Simulation summary

PBE0-D3(BJ) predicts that gaseous RuCp(SiH3)(CO)2 has a shortest Ru–C bond distance between the central atom and a ligand of 1.859 angstrom, a longest Ru–C distance from central atom to ligand of 2.275 angstrom, a R(Ru-Si), central atom-ligand of 2.386 angstrom, an IAO atomic charge at the Ru centre of 0.50 e and a QTAIM charge on the central Ru of 0.33 e.

B2GP-PLYP-D3(BJ)//ωB97X-D3(BJ) gives the gas-phase dissociative ionization e⁻ + Ir(O)H2 → IrH2⁺ + O + 2 e⁻ (remark: not checked against measurements) a reaction threshold energy from thermochemistry at 0 K of 13.49 eV.